Within rev-vdW-DF2, Rh(Me-amd)(CO)2 adsorbed on Rh(111) precovered with 11.4 Al per nm² (1.57 nm² cell, Me-amd: N,N'-dimethylacetamidinate) (remark: the surface itself rearranges; the layer rearranges into a higher form than its reference, and a lower one may exist; an adsorbed state may be short-lived; it may split as it lands; the layer has a lower arrangement that the search missed; the search may have missed a lower arrangement of the layer) is found to have a minimum bond length from adsorbed-species rhodium to surface aluminum of 2.50 Å, a minimum bond length from adsorbed-species nitrogen to surface aluminum of 1.90 Å, a minimum bond length from adsorbed-species carbon to surface aluminum of 2.08 Å, a longest C–N bond in the adsorbed species of 1.53 Å, a carbon–carbon bond length in the adsorbate of 1.53 Å and a Rh–N bond distance in the adsorbate of 2.48 Å.